DFT results

reaction TaH3(cyclo[CCHCHCHCH])(Cp)* → TaH3(Cp)* + cyclo[CCHCHCHCH]* on N-terminated ε-TaN(10-11); harmonic transition-state theory on r²SCAN+rVV10//rev-vdW-DF2 (remark: the same calculation in rev-vdW-DF2 missed its lab check on barriers; an adsorbate's ring lies on the surface, and has nearly left its metal; the saddle has no imaginary mode on a rigid slab; the barrier may be too low, as DFT didn't follow the whole path); base-10 logarithm of the forward reaction rate constant in s⁻¹ at 200 °C: -1.6; base-10 logarithm of the forward reaction rate constant in s⁻¹ at 300 °C: 1.2; base-10 logarithm of the forward reaction rate constant in s⁻¹ at 400 °C: 3.1
MoC in P-6m2, Li migration by the vacancy mechanism, on Mo's site, paired with a vacancy of Mo; PBEsol on r²SCAN geometries (remark: not checked against measurements); solute–vacancy binding enthalpy at 0 K (positive when the pair is bound): 0.46 eV
gas-phase ligand exchange MgCp2 + AlH3 → MgHCp + AlH2Cp; ωB97X-D3(BJ); change in entropy from reactants to products at 298 K and 1 bar: 31.8 J/(mol K); zero-point energy correction to the reaction enthalpy: 0.8 kJ mol⁻¹
C54 TiSi2(001)/TiN(111) (Ti-terminated) coincidence interface with C at a substitutional Si site, one solute atom per 1.38 nm², matched at 7:19 surface cells, rotated by 4.2°, TiN strained by -3.1% and -3.6%, with a the shortest axis and c the longest; DFT-r2SCAN (remark: not checked against measurements; an idealized interface, with no sites tried inside the TiN; may not be fully relaxed; the host has moments that may be an artifact; the interface was relaxed in a higher electronic state; the fracture surfaces are metastable; the conductor would break within itself first); free-surface segregation energy from its most stable form, off the lattice sites beside an empty Si site, in bulk TiSi2 (negative if bound) (solute on the TiSi2 fracture surface): -3.03 eV
Al(CH3)2Cl adsorbed on Al/Cu-terminated θ-CuAl2(101); optB88-vdW//rev-vdW-DF2 (remark: the same calculation in rev-vdW-DF2 missed its lab check on binding energies); Gibbs adsorption energy within the harmonic approximation at 200 °C and 10 Pa: -0.01 eV; Gibbs adsorption energy within the harmonic approximation at 300 °C and 10 Pa: 0.24 eV; Gibbs adsorption energy within the harmonic approximation at 400 °C and 10 Pa: 0.49 eV
Ga-doped wurtzite Zn0.67Mg0.33O with Ga on 8.33% of cation sites and charge-compensating vacancies on 4.17% of cation sites, stress-free, one quasi-random Zn26Mg16Ga4O48 cell; r²SCAN+rVV10; theoretical density: 4.677 g/cm3; effective polar phonon frequency (⊥ c): 430 1/cm; effective frequency of polar phonons polarised along c: 369 1/cm
V_N defect in the interface region of SiO2 on GaN(1-100), 1.7 Å into the GaN from interface 1, at a site bonded to 4 Ga; DFT-r2SCAN (remark: one site in one model; one charge is only metastable; the defect moves or rebonds away from this site; includes a wider rearrangement of the stack; its rebonding leaves an atom further out short of a bond; the same calculation in HSE06 missed its lab check); Fermi level position above the GaN VBM where the stable charge state changes between +3 and +2: -0.65 eV
the reaction Ru(chd)(CO)3* + O* → Ru(CO)3* + cyclo[CH(O)CH2CH2CHCHCH]* on Ru(10-15), chd: 1,3-cyclohexadiene; r²SCAN+rVV10//rev-vdW-DF2 (remark: the same calculation in rev-vdW-DF2 missed its lab check; the barrier may be far too high, as the path may not begin at the reactant's lowest pose; only an estimate, as no saddle converged); activation barrier from reactants adsorbed at infinite separation: 3.17 eV